Calculated properties

formula; case; theory; remark; ¹¹⁹Sn isotropic hyperfine parameter [MHz]; anisotropic part (A∥ − a)/2 of the ¹¹⁹Sn hyperfine interaction [MHz]
rutile tin(IV) oxide; palladium substitutional on tin, charge -1, spin 1/2, about C2h symmetry, nucleus: Sn with 6 O at 2.05 to 2.09 Å, 3.68 Å from the atom with the most spin, mean of 2 alike; PBEsol on HSE06 geometries; "rough, as it's sensitive to the k-mesh; the isotropic part lacks core polarization"; -136; -0.87